Formula & Symmetry & Case & Functional & Remark & Result & experiment \\
\hline
C$_3$Hf$_2$Zr & P-3m1 & (10-10)-oriented surface, t$_{film}$ = 11.3 Å & r²SCAN+SOC & - & electronic density of states near the Fermi level (within about 0.2 eV) 0.448 states/eV per atom & - \\
zinc-blende GaN & F-43m & (110)-oriented surface, t$_{film}$ = 6.4 Å & DFT-PBEsol & - & E$_{vac}$ − E$_{VBM}$ 5.87 eV & GaN (P63mc): ionisation energy 7.5 eV (p-type; sum of electron affinity and band gap) \\
PbTh & - & slab cut parallel to the (11-20) plane, ca. 9 Å thick, outermost lead exchanged for germanium & DFT-PBEsol & - & workfunction 3.15 eV & - \\
kieserite-type H$_2$MgO$_5$Se & C2/c & - & DFT-PBE & - & cell parameter a 6.994 Å; unit-cell edge length b 8.297 Å; c lattice constant 7.755 Å & - \\
β-MoSi2 & P6222 & (0001) surface, 8.8 Å film & revPBE & doubtful: it includes the strain energy of another functional's geometry & specific surface energy 1.90 J m-2 & - \\
GaSe & - & 2D form & DFT-PBEsol & - & theoretical largest energy gap near the Fermi level 1.757 eV; theoretical highest occupied to lowest unoccupied eigenvalue gap 1.757 eV & - \\
AlGa$_2$N$_6$Sc$_3$ & P3m1 & point defect Zn$_{Ga}$ (site 1 of 2), substitution level 1/6 & DFT-PBE & - & cell parameter a 3.376 Å; c lattice constant 15.86 Å; average distance from the dopant site to its 4 nearest neighbors 2.076 Å; volumetric strain based on volume per atom 0.249 % & - \\
wurtzite MgSe & - & (11-20)-oriented surface, t$_{film}$ = 10.5 Å & HSE06@PBE & - & theoretical minimum direct band gap 3.737 eV & bulk MgSe (zincblende, F-43m): band gap 4.0 eV \\
B$_4$Y & P4/mbm & - & DFT-r2SCAN & - & electronic density of states near the Fermi level (within about 0.4 eV) 0.111 states/eV per atom & - \\
ordered GeSe$_{0.5}$Te$_{0.5}$ & P2$_1$/m & 2D form, layer number N = 1 & r²SCAN+rVV10 & - & enthalpy of formation 0.02 eV atom⁻¹ & - \\
Al2GaB3N6 & Cm & - & PET-OMat-S (machine-learned potential) & - & enthalpy of formation -0.82 eV atom⁻¹ & - \\
BF$_4$Rb & Cmcm & neutral point defect V$_{Rb}$, supercell of 36 atoms & DFT-PBE & - & total spin moment per cell 1 μ_B; max. atomic spin moment m$_s$ 0.100 μ_B & - \\
ScTaO4 & I-4m2 & N substituting for O (next to 1 Sc and 2 Ta), 1 in 20 & DFT-PBEsol & - & total spin moment per cell 1 μ_B; max. atomic spin moment m$_s$ 0.536 μ_B & - \\
ordered As$_2$Se$_{0.5}$S$_{2.5}$ & - & 2D form & MACE-MPA-0 (machine-learned potential) & - & enthalpy of formation -0.13 eV atom⁻¹ & - \\
ordered Mg$_{0.5}$Zn$_{0.5}$O & P3m1 & neutral point defect Mg$_{Zn}$ (site 1 of 2), pure-element reservoirs, 32-atom supercell & PET-MAD-S 1.6 (machine-learned potential) & - & energy of formation -2.42 eV & - \\
Ag & Fm-3m & - & MACE-MPA-0 (machine-learned potential) & - & incompressibility 82 GPa & bulk modulus 100 GPa (fcc) \\
BiGeScTe$_4$ & I-4m2 & - & PBE0 & doubtful: it includes the strain energy of another functional's geometry & mixing enthalpy with respect to I-4m2 GeSc$_2$Te$_4$ and I-4m2 GeBi$_2$Te$_4$ 24.03 meV atom⁻¹ & - \\
SSeZr & P3m1 & 2D form, layer number N = 1 & rev-vdW-DF2 & - & CBM effective mass 0.41 m_0 & - \\
NiAs-type NiBi & P63/mmc & (10-10) surface, 3.6 Å film & DFT-PBE & - & electronic density of states near the Fermi level (within about 0.2 eV) 1.370 states/eV per atom & - \\
Zn2SeTe & P2 & - & DFT-PBEsol & - & CBM effective mass 0.06 m_0 & - \\
NbO$_5$V & Cm & (010)-oriented surface, t$_{film}$ = 9.3 Å & DFT-HSE06 & - & E$_{vac}$ − E$_{VBM}$ 7.86 eV & - \\
ferroelectric LiNbO$_3$ & R3c & (11-20)-oriented surface, t$_{film}$ = 10.3 Å & DFT-PBEsol & - & CBM depth below vacuum 3.86 eV & LiNbO3 (R3c): electron affinity 1.5 eV \\
SSe$_2$TeZr$_2$ & - & 2D form & DFT-PBEsol & doubtful & workfunction 5.09 eV & - \\
1T-PtSe2 & P-3m1 & - & PBE+D3(BJ) & - & electronic density of states near the Fermi level (within about 0.2 eV) 0.249 states/eV per atom & - \\